First-principles data

Crystal  Space group  System  Theory  Result
B19 MoRh  Pmma, orthorhombic  spin-orbit: if heavy  r2SCAN meta-GGA  logarithmic mean energy of the phonons that couple 18.6 meV; London penetration depth without defects in r2SCAN, with any correction for spin-orbit coupling 36 nm; coherence length without defects in r2SCAN, with any correction for spin-orbit coupling 142 nm; spread of the superconducting gap over the Fermi surface in r2SCAN, with any correction for spin-orbit coupling 97 %; product of λ and the phonons' mean square energy in r2SCAN, with any correction for spin-orbit coupling 255 meV²
La4As3  I-43d, cubic  -  r2SCAN meta-GGA  logarithmic mean energy of the phonons that couple 10.2 meV; London penetration depth without defects in r2SCAN 122 nm; coherence length without defects in r2SCAN 28 nm; spread of the superconducting gap over the Fermi surface in r2SCAN 23 %; product of λ and the phonons' mean square energy in r2SCAN 121 meV²
ScNb4C4H  I4/m  -  DFT (PBEsol)  logarithmic mean energy of the phonons that couple 33.3 meV; London penetration depth without defects 59 nm; coherence length without defects 50 nm; spread of the superconducting gap over the Fermi surface 46 %; product of λ and the phonons' mean square energy 1437 meV²
rock-salt ScS  Fm-3m, cubic  -  DFT (PBEsol)  logarithmic mean energy of the phonons that couple 18.3 meV; London penetration depth without defects 38 nm; coherence length without defects 107 nm; spread of the superconducting gap over the Fermi surface 57 %; product of λ and the phonons' mean square energy 326 meV²
Nb4C3N  R-3m, rhombohedral  -  DFT (PBEsol)  logarithmic mean energy of the phonons that couple 22.1 meV; London penetration depth without defects 45 nm; coherence length without defects 25 nm; spread of the superconducting gap over the Fermi surface 36 %; product of λ and the phonons' mean square energy 1242 meV²